Simulation summary

Calculations on an isolated slab with 8 metal-atom layers built from bulk P42/nmc Hf₀.₅Zr₀.₅O₂ in the (112) orientation (1 H₂O adsorbed on each side of the slab per 37 Å² cell, Hf and Zr on alternating planes, indexed to a 3.6 × 3.6 × 5.2 Å bulk cell) with PBEsol on r²SCAN+rVV10 geometries (remark: not checked against measurements; it may have no barrier to the lower form; only metastable) yield an energy relative to the bulk monoclinic (P21/c) phase and free H2O at 0 K of 283.5 meV per cation.